DFT-PBEsol gives the neutral Al vacancy (next to 6 Al, 4 Ti and 2 Zr) in ZrTi2Al5 (C2/m) (32 atoms/cell) (remark: doubtful: it relaxed to a cell whose proportions differ from the given one's by over 8%) a density of states within about 0.4 eV of the Fermi energy of 0.568 states/eV per atom.